DD-PBE0 predicts that (O2)_i in amorphous In–Ga–Zn–O (In:Ga:Zn = 1:1:2) (site: beside a void, form at q = 0: triplet O2, metal bonds: none on the first O, Zn at 2.46 Å on the second O) (remark: a learned potential made the glass; not checked against measurements, and a related check on crystals missed; one site in one model) has a transition level below conduction band (0/-2) of 0.78 eV, a transition level below conduction band (0/-1) of 0.80 eV and a transition level below conduction band (-1/-2) of 0.75 eV.
CCSD(T)//ωB97X-D3(BJ) gives the reaction MoH(CO)2(g) + e⁻ → Mo(CO)2⁻(g) + H(g) (remark: not checked against measurements; some of this molecule's thresholds have a large triples correction) a thermochemical threshold energy at 0 K of 1.36 eV.
ωB97X-D3(BJ) predicts that gaseous Sn(SiH3)4 (name: tetrakis(silyl)tin) has a zero-point energy of 2.729 eV.
transition-state theory on rev-vdW-DF2//r²SCAN+rVV10 gives the reaction O-H* + EtI → O-C2H5* + HI (EtI = iodoethane) on amorphous Al2O3 with 7.2 OH/nm² (lateral cell area 1.11 nm², under 10 Pa of gas) (remark: this method missed its lab check on sticking probabilities; one patch of a glass that a learned potential made; other bonds change too; the slab has a lower form) a Arrhenius activation energy of the reaction from the adsorbed state (250 °C) of 0.72 eV, a log10 of the rate constant of the reaction from the adsorbed state in s⁻¹ (250 °C) of 5.0, a log10 of the reverse rate constant in s⁻¹ (250 °C) of 12.1 and a log10 of the reaction probability per collision (250 °C) of -6.7.
r²SCAN on r²SCAN+rVV10 geometries predicts that a free-standing (001) film of 2 cation layers cut from antipolar orthorhombic (Pbca) Hf0.5Zr0.5O2 (indexed on a 10.0 × 5.2 × 5.1 Å cell, Hf and Zr in alternate planes, bare) (remark: not checked against measurements; the film left that phase as it relaxed, and what it became depends on the search) has an excess energy per surface area (mean of both faces, relative to the crystal) of 1.456 J/m², an energy relative to the bulk monoclinic (P21/c) phase of 1234.3 meV per cation and a magnitude of the difference between its faces' vacuum levels of 0.65 eV.
HSE06 on r²SCAN geometries predicts that an O atom (bonded to 2 Ga and 1 Zn; 3.14 Å from the defect) at interstitial H (charge +1; as a hydroxyl; nearest metals In at 2.6 Å, In at 2.6 Å, In at 2.9 Å, Ga at 3.1 Å and In at 3.1 Å) in underdense amorphous InGaZnO4 of density 5.24 g/cm³ (remark: such values missed their lab check; a learned potential made the glass; the sign means little, as η is near 1) has a quadrupole coupling C_Q of ¹⁷O of -4.44 MHz.
HSE06-D3//r²SCAN+rVV10 predicts that AlMe2Cl adsorbed on bare 4H-SiC(11-20) (non-dissociative adsorption, θ = 0.93 nm⁻²) (remark: the same calculation in r2SCAN+rVV10 missed its lab check; counts from the monomer, though the vapour can be largely dimers) has an adsorption energy (negative if bound) of -3.75 eV.
CCSD(T)//ωB97X-D3(BJ) predicts that the gas-phase dissociative ionization e⁻ + NEtMe → CH3CH2NCH2 + H⁺ + 2 e⁻ (parent molecule: ethylmethylaminyl radical) (remark: not checked against measurements) has a thermochemical threshold energy at 0 K of 15.01 eV.
transition-state theory on r²SCAN+rVV10 gives the reaction Si-CH3 + NH3 → Si-NH2 + CH4 of one molecule with one Si-CH3 bond in organosilicate glass (SiCOH) with one methyl group to each Si (modelled as Si22C22O33H66) (at one 1.84 Å bond picked as typical, with the attacked Si bonded to 3 O and 1 C, and the leaving C to 3 H and 1 Si at angles of 109°, 111° and 113° to the bond) (remark: not checked against measurements; the glass is a bond-switching model; other bonds change too; may be several orders of magnitude too high; includes the molecule's move from another atom, where it may react more easily; no tunnelling or back reaction) a log10 of the rate constant in s⁻¹ (once the molecule is beside the bond, 25 °C) of -15.4.
DFT-r2SCAN predicts that an O atom (bonded to 3 Ga; to 4 Ga without the defect; 2.05 Å from the defect) at an O vacancy (charge +2; the missing O was bonded to 3 Ga; nearest metals Ga at 2.3 Å, Ga at 2.3 Å, Ga at 2.6 Å, Ga at 2.8 Å and Ga at 3.5 Å) in amorphous Ga-Zn mixed oxide with a molar Ga-to-Zn ratio of 5:1 (remark: not checked against measurements; a learned potential made the glass; without the cell's charged background, about 0.2 eV higher per unit of positive charge; with the core hole its sign may differ) has an initial-state O 1s binding-energy shift (relative to its element's mean in the defect-free film) of 0.21 eV and an initial-state O 1s binding-energy shift (relative to the same atom without the defect) of -0.06 eV.
DFT-r2SCAN gives N on O's site in amorphous In-Zn oxide (In:Zn = 5:1) (charge 0, with N bonded to Zn at 1.93 Å, In at 2.15 Å, In at 2.21 Å) (remark: a learned potential made the glass) a Bader charge of that N of -1.12 e.
PBEsol ΔSCF on r²SCAN+rVV10 geometries gives a C atom (in C6H15InN; bonded to 3 H and N; one of 2 alike) of reacted (3-dimethylaminopropyl)dimethylindium (split into C6H15InN (on Cu) and CH3 (on Cu)) on clean Cu(111) surface (adsorbed at an areal density of 1.14/nm²) (remark: not checked against measurements; other products may be lower) a core-level C 1s binding-energy shift (relative to C bonded to 3 H and N in gaseous InMe2(dmp), after adding the adsorbate-free surface's work function) of -1.11 eV.
RPBE//r²SCAN+rVV10 gives the reaction CoCp(CO)2 → Co(C5H5)(CO)* + CO* (CoCp(CO)2 = dicarbonyl(cyclopentadienyl)cobalt) on clean W(110) surface (in-plane cell area 1.13 nm²) (remark: not checked against measurements) a reaction energy (from the separated reactants to the adsorbed products, with the surface annealed) of -2.88 eV.
DFT-PBEsol predicts that polar orthorhombic (Pca21) ZrO2 with Ba on 3.12% of the cation sites and compensating vacancies on 1.56% of the O sites ((001) film with ε_xx = ε_yy = -2% in the film plane, one quasirandom Zr31BaO63 supercell, monodomain, index 1 for the long axis, index 3 for the polarization direction relative to fluorite) (remark: not checked against measurements) has a piezoelectric constant e31 of -0.79 C/m², a piezoelectric constant e32 of -2.01 C/m², a piezoelectric constant e15 of -0.06 C/m² and a piezoelectric constant e24 of 0.80 C/m².
ωB97M-V//ωB97X-D3(BJ) gives gaseous LaCl2(NCO) (name: dichloro(isocyanato)lanthanum) (remark: not checked against measurements) a vertical ionization energy of 10.62 eV, an adiabatic ionization energy of 9.90 eV, a vertical electron affinity of 1.29 eV, an adiabatic electron affinity of 1.41 eV and an anion vertical detachment energy of 1.58 eV.
optB88-vdW//r²SCAN+rVV10 predicts that an inhibitor layer of acetylacetone (enol) (bound by Hacac → C5H7O2* + ½ H2) on clean Co(0001) surface (in-plane cell area 1.47 nm²) (remark: r2SCAN+rVV10 missed its lab check on layers' densities and losses) has a saturation coverage (until sites run out or further molecules gain over 0.9 eV less than the first) of 2.7 molecules per nm².
r²SCAN ΔSCF on r²SCAN+rVV10 geometries gives a surface Co atom (bonded to H and 7 Si; 0.6 Å below the adsorbate-free surface's top heavy atom) beside reacted SiH2(NEt2)2 (split into C8H21N2Si (on Co and Si) and H (on Co)) on bare CoSi2(111) slab whose topmost trilayer is Si–Co–Si (adsorbed at an areal density of 0.91/nm²) (remark: its lab check passed, but had no case like this; other products may be lower) a core-level Co 2p3/2 binding-energy shift (relative to the substrate's own line) of 0.02 eV, an initial-state part of the Co 2p3/2 shift (relative to the substrate's own line) of 0.10 eV and a final-state (screening) part of the Co 2p3/2 shift (relative to the substrate's own line) of -0.08 eV.
PBE0-D3(BJ)/SMD//B3LYP-D4 predicts that the breaking of the Ga-N bond in a cluster model of GaN, GaCl2(H2O)-NH2, on reaction with H3PO4 in the aqueous phase (3 added explicit waters, c(etchant) = 1 mol/L, via initial addition of the new group to the metal) (remark: this method missed its lab check; the metal has fewer neighbors than in many solids, so may react far more easily than its film; the metal may hold too few waters; ωB97M-V's barriers on metals are below measured ones) has a Gibbs energy barrier at 25 °C (largest rise from the reactants or any minimum reached first) of 62.5 kJ/mol and a log10 of the Eyring rate per bond in s⁻¹ (25 °C, 1 mol/L of etchant) of 1.8.
ωB97X-D3(BJ) predicts that the gas-phase silylation ScCp3 + SiH4 → Sc(SiH3)Cp2 + CpH has a reaction entropy at 298 K and 1 bar of 66.8 J/(mol K) and a zero-point contribution to the reaction enthalpy of 1.2 kJ/mol.
ωB97M-V//ωB97X-D3(BJ) gives the gas-phase reaction PtO⁻ → Pt⁻ + O (remark: not checked against measurements; includes a large, rough spin-orbit shift) a dissociation energy at 0 K of 4.03 eV.
r²SCAN + Boltzmann transport predicts that Ni2CaSi2 [I4/mmm, #139] (remark: this method missed its lab check) has an electron mean free path at 295 K, as ρλ over the phonon-limited resistivity (along a) of 6.46 nm, an electron mean free path at 295 K, as ρλ over the phonon-limited resistivity (along c) of 9.43 nm, a current-weighted electron mean free path at 295 K (along a) of 7.16 nm and a current-weighted electron mean free path at 295 K (along c) of 9.98 nm.
DFT-r2SCAN gives interstitial C at the coincidence interface of C54 TiSi2(001) with Si-terminated 3C-SiC(111) (area per solute 0.59 nm², commensurate at 3:7 surface cells, twist angle of 10.7°, in-plane strains of 1.6% and 1% in SiC, lattice axes labelled a < b < c) (remark: not checked against measurements; an idealized interface, with no sites tried inside the SiC) a free-surface segregation energy from an interstitial site in bulk TiSi2 (negative if bound) (solute on the TiSi2 fracture surface) of -2.01 eV.
optB88-vdW//rev-vdW-DF2 predicts that MoCl5 on the (110) surface of molybdenum (remark: the same calculation in rev-vdW-DF2 missed its lab check; some starts fell apart, so it may be short-lived) has an adsorption energy (negative if bound) of -6.17 eV and a formation energy (against Mo(s), HCl(g) and H2(g)) of -7.20 eV.
HSE06 on r²SCAN geometries gives an H atom (neighbours Zn at 1.72 Å (which has 4 O), Zn at 1.87 Å (4 O); nearest O at 2.23 and 2.31 Å) with the most spin in its sphere at interstitial H (charge 0; as H on metal; nearest metals Zn at 1.7 Å, Zn at 1.9 Å, Zn at 2.5 Å, Zn at 3.1 Å and Zn at 3.1 Å) in amorphous In-Zn oxide (In:Zn = 1:1) (remark: a learned potential made the glass; the structure isn't a minimum in HSE06; this form is never the stable one in HSE06) a net s spin on the atom (in its PAW sphere) of 0.236 electrons.
r²SCAN+rVV10 gives the reaction GeH2C4H9* → GeH2* + H* + CH2C(CH3)2(g) (β-hydride elimination; the group's β H atom goes to a surface Si atom that is three or more bonds from its site) at the two atoms of one dimer (Si-GeH2C4H9 and Si-H) on otherwise clean Si(001)-(2×1) surface (in-plane supercell area 2.36 nm²) (remark: the saddle covers only part of the step) a zero-point correction to the activation barrier (from the start of the path) of -0.11 eV.
rev-vdW-DF2 gives SiH2N(CH3)2_ad → SiHN(CH3)2_ad + H_ad on TiSi2(021) (C49 phase, Si termination, axes b > c > a) (remark: not checked against measurements) a reaction energy (each species adsorbed separately) of -0.31 eV.
LAK on r²SCAN geometries predicts that an O atom (bonded to 1 In, 1 Ga and 1 Zn; 2.99 Å from the defect) at an O vacancy (charge 0; the missing O was bonded to 2 In, 1 Ga and 1 Zn; nearest metals Ga at 1.7 Å, Zn at 1.7 Å, In at 2.5 Å, In at 3.0 Å and Ga at 3.5 Å) in amorphous mixed oxide of indium, gallium and zinc in the atomic proportions 5:1:3 (remark: such values missed their lab check; a learned potential made the glass) has a quadrupole coupling C_Q of ¹⁷O of 4.59 MHz.
r²SCAN+rVV10 predicts that dicobalt hexacarbonyl tert-butylacetylene adsorbed on TiN(111), with a full layer of O in the places of the next N, and H on one O in three (coverage 0.62 per nm², intact) (remark: an idealized termination) has a shortest hydrogen bond (O-H···O, from the surface's H to the acceptor) of 2.07 Å, a largest change in Co-Co bond length on adsorption of 0.029 Å and a largest change in Co-C bond length on adsorption of 0.015 Å.
DFT-PBEsol predicts that Ca and Hf co-doped wurtzite AlN (4.17% and 4.17% of cation sites, respectively) (fully relaxed, one Al44Ca2Hf2N48 SQS, lowest unconstrained polarization switching pathway found for 48 f.u.) (remark: not checked against measurements) has a switching barrier of 77.7 meV per formula unit.
r²SCAN+rVV10 gives Sc-Ta co-doped m-HfO2 (P21/c), 3.12 cat% Sc and 3.12 cat% Ta (fully relaxed, single Hf30ScTaO64 SQS) an effective coordination number of Sc of 6.6, a mean bond length of Sc of 2.149 Å, an effective coordination number of Hf of 6.7, a mean bond length of Hf of 2.125 Å, an effective coordination number of Ta of 6.6 and a mean bond length of Ta of 2.042 Å.
r²SCAN+rVV10 gives perovskite BaTiO3 with 7 Ca for Ba in 8 formula units (one quasi-random cell, stress-free, space group Pm) (remark: not checked against measurements) a share of O in the valence band edge of 0.98, a share of Ti in the conduction band edge of 0.91 and a share of O in the conduction band edge of 0.06.
dielectric-dependent range-separated hybrid r²SCAN predicts that gallium ad-atom on a free-standing GaSe sheet one layer thick has a most stable charge with Fermi level in mid gap of 1 e, a highest stable charge of 1 e and a lowest stable charge of -1 e.